Calculated properties

Formula & Symmetry & Case & Functional & Density of states within about 0.2 eV of the Fermi level [states/eV per atom] \\
\hline
Ti₂GeSi₃(100) surface & C2 & 4.2 Å thick layer & PBE & 0.608 \\